DFT results

Li_Zn in orthorhombic HgZnS2 (Pmn2_1, orthorhombic) was studied in DD-RSH-CAM (remark: further charges may be stable), where its ε(+2/-1) − E_v equals 0.09 eV and its E_c − ε(+2/-1) equals 1.80 eV.